Computed values

Task: estimate the LAK on r2SCAN geometries result for an In atom (bonded to 6 O; 3.02 Å from the defect) at interstitial H (charge -1; as a hydroxyl; nearest metals Zn at 2.3 Å, In at 2.5 Å, In at 2.6 Å, In at 3.0 Å and Ga at 3.5 Å) in amorphous InGaZnO4 of low density (5.53 g/cm³) (remark: such values missed their lab check, which had only other elements; a learned potential made the glass; metals trap two of the electrons, and in HSE06 such forms are almost never as stable as charge +1; includes a lasting rearrangement of the glass).
Answer: C_Q (e²qQ/h) of ¹¹⁵In 140 MHz